Computed values

| crystal | space group | case | method | calculated band gap [eV] |
|---|---|---|---|---|
| (100)-oriented Cs2CaI4 surface | I4/mmm, No. 139 | 12.1 Å thick layer | HISS | 5.0 |
| Ge2Si7C | Cm, No. 8 | - | r2SCAN | 0.0 |
| ordered In0.25Ga0.75P0.75As0.25 | Pm, No. 6 | - | HSE12 | 2.0 |
| (001)-oriented BaAs2P surface | C2/m, No. 12 | 4.5 Å thick layer | HSEsol | 0.8 |